Computed values

isolated Ag adatom on Ir(111) under 1.5% biaxial compressive strain
functional: DFT (PBEsol)
remark: the same calculation in r2SCAN+rVV10 missed its lab check on metal adatoms
adsorption energy relative to the free atom (negative = bound): -2.830 eV

gaseous PtMe, name: methylplatinum
functional: binary-encounter-Bethe (BEB) theory on G0W0 levels//ωB97X-D3(BJ)
remark: not checked against measurements
total electron-impact ionization cross section at 70 eV: 11.9 Å²
total electron-impact ionization cross section at 100 eV: 11.4 Å²
total electron-impact ionization cross section at 200 eV: 8.99 Å²
total electron-impact ionization cross section at 500 eV: 5.29 Å²
total electron-impact ionization cross section at 1000 eV: 3.21 Å²

bare Ta(110), W atom (in Cl4W; bonded to 4 Cl, and to 4 Ta of the surface) of the adsorbed product of the step WCl5 → WCl4* + Cl*, coverage 0.81 per nm²
functional: RPBE ΔSCF on r²SCAN+rVV10 geometries
remark: not checked against measurements; the product may have lower forms; less sure for a transition metal in a compound
XPS chemical shift of W 4f7/2 vs. W bonded to 6 F in WF6(g) (adsorbate-free surface work function added): -9.40 eV

the reaction ZrCp2Cl2* → Zr(cyclo[CCHCHCHCH])CpCl2* + H* on Al-terminated D023-ZrAl3(110)
functional: rev-vdW-DF2
length of the breaking C-H bond in the transition state: 1.37 angstrom
ν_imag of the transition state (magnitude, slab frozen): 898 cm⁻¹
net Bader charge on the adsorbate in the activated complex: -1.12 e
zero-point energy correction to the forward activation energy: -0.19 eV